Simulation summary

Sr2SBr2 [P-3m1, no. 164] by r²SCAN+rVV10 -> hole effective mass m_h* in the (001) plane 2.0 m₀, m*_h,∥c 0.84 m₀
Np2TlK3O9 [P-3m1, no. 164] by r²SCAN -> net spin moment 0.00 μB/atom
Pt2MoGe3 [Pmc21, no. 26] by r²SCAN -> interband contribution to ε_2 at 0.5 eV 19, interband contribution to ε_2 at 0.75 eV 13, interband contribution to ε_2 at 1 eV 13, interband contribution to ε_2 at 1.25 eV 17, interband contribution to ε_2 at 1.5 eV 21, interband contribution to ε_2 at 2 eV 20
AgZnCo2F8 [Cmmm] by r²SCAN+U -> electron occupation of the 4d subshell per silver atom 9.4, occupied Ag 4d band center relative to the valence band maximum -2.64 eV, electron occupation of the 3d subshell per zinc atom 10, occupied Zn 3d band center relative to the valence band maximum -3.93 eV, electron occupation of the 3d subshell per cobalt atom 7.1, occupied Co 3d band center relative to the valence band maximum -2.43 eV
breathing pyrochlore Cr4GaLiO8 by r²SCAN+U -> electron effective mass 1.20 m₀
C16H14N4O5 [P-1] by r²SCAN+rVV10 -> energy offset between the first and second valence bands 0.02 eV
AlW2Ge3 [P4mm, no. 99] by r²SCAN -> wavelength of the reflectance dip 480 nm, reflectivity at the bottom of the spectral dip 45 %
Ga4Pt2Y3 [C2/m, no. 12] by r²SCAN -> compression modulus 99 GPa
CaAu11Sn [C2/m] by r²SCAN -> L* 86, CIELAB a* 0.00, CIELAB b* 14, CIELAB chroma 14
BiZr6Sb [Pm-3, no. 200] by r²SCAN -> absorption cross section per particle volume (C_abs/V) for a small sphere immersed in water, 400 to 700 nm 17 μm²/μm³, absorption cross section per particle volume (C_abs/V) for a small sphere immersed in water, 700 to 1350 nm 5.6 μm²/μm³
HfCaSb2 [R3m, no. 160] by r²SCAN+rVV10 -> ρλ along the worst axis 47.4 ×10⁻¹⁶ Ω m²
Er2GeI2 [P-3m1, no. 164] by r²SCAN+rVV10 -> shortest Er–Ge distance 2.85 Å, shortest Er–I distance 3.12 Å